## In-Ga-Zn oxide (amorphous, 4:1:1 metal atomic ratio), O atom (bonded to 3 In and 1 Zn at 2.01 to 2.27 Å), defect-free, quenched sample 2
HSE06 on r2SCAN geometries results
remark: such values missed their lab check; a learned potential made the glass
quadrupole coupling C_Q of ¹⁷O: -1.38 MHz

## the gas-phase dissociative ionization e⁻ + V(SiH3)3 → V(SiH3)2 + SiH3⁺ + 2 e⁻
ωB97M-V//ωB97X-D3(BJ) results
remark: not checked against measurements
thermochemical threshold energy at 0 K: 9.51 eV

## a-TiO$_{2}$ (4.1 OH/nm²), H2 adsorbed on a full inhibitor layer of aniline (bound by aniline + OH* → C6H6N* + H2O; 2.7 per nm²), 1.46 nm² cell, gas at 10 Pa
transition-state theory on rev-vdW-DF2//r2SCAN+rVV10 results
remark: r2SCAN+rVV10 missed its lab check on layers' densities and losses; one patch of a glass that a learned potential made
log10 of the equilibrium fractional coverage by the intact molecule, ignoring reactions (250 °C): -7.5

## amorphous-phase HfO$_{2}$, reaction Hf-O + H2 → Hf-H + H-O of one molecule with one Hf-O bond, at one 1.92 Å bond picked for a low transition state, with the attacked Hf bonded to 7 O, and the leaving O to 2 Hf at an angle of 113° to the bond
transition-state theory on r2SCAN+rVV10 results
remark: not checked against measurements; a learned potential made the glass; other bonds change too; the attacked bond doesn't fully break; a higher saddle may lie on the way; no tunnelling or back reaction
log10 of the prefactor in s⁻¹ (including the zero-point term, 25 °C): 13.2
log10 of the prefactor in s⁻¹ (including the zero-point term, 400 °C): 12.7
log10 of the prefactor in s⁻¹ (including the zero-point term, 900 °C): 12.5

## In-Ga-Zn oxide (amorphous, 3:1:2 metal atomic ratio), In atom (bonded to 5 O; 3.28 Å from the defect) at interstitial H (charge -1; as H on metal; nearest metals Zn at 1.6 Å, Zn at 1.7 Å, Ga at 3.1 Å, In at 3.3 Å and In at 3.3 Å)
DFT (r2SCAN) results
remark: not checked against measurements; a learned potential made the glass; usually not the lowest form at this charge; without the cell's charged background, about 0.2 eV higher per unit of positive charge; with the core hole its sign may differ
initial-state In 1s binding-energy shift (relative to its element's mean in the defect-free film): -0.12 eV
initial-state In 1s binding-energy shift (relative to the same atom without the defect): -0.02 eV

## In-Ga-Zn oxide (amorphous, 2:1:1 metal atomic ratio), O atom (bonded to 2 In and 1 Ga; to 2 In and 2 Ga without the defect; 3.87 Å from the defect) at interstitial H (charge +1; as a hydroxyl; nearest metals Zn at 2.4 Å, Ga at 2.5 Å, In at 2.6 Å, In at 2.7 Å and In at 2.7 Å)
LAK on r2SCAN geometries results
remark: such values missed their lab check; a learned potential made the glass; the sign means little, as η is near 1
quadrupole coupling C_Q of ¹⁷O: -3.88 MHz

## one phosphorus atom incorporated substitutionally on the silicon sublattice of TiSi$_{2}$ (C54 phase) 4.6 Å below the Si/Ti-terminated (131) surface, axes a < b < c
rev-vdW-DF2 results
remark: this method missed its lab check on pure metals
substitution energy (P taken from gaseous PH3 minus 3/2 H2, Si returned to solid Si): -0.79 eV

## first intermediate in the aqueous cleavage of the Si-Si bond of Si(OH)3-SiH3 (a cluster model of silicon) by water (helped by ethylenediamine), 3 further explicit waters, etchant at 1 mol/L, associative path; at this point: adduct
ωB97M-V/SMD//B3LYP-D4 results
Si-Si Wiberg bond order (bond to the leaving group): 0.84
intrinsic atomic orbital charge on the central Si: 1.54 e
intrinsic atomic orbital charge on the leaving Si: 0.22 e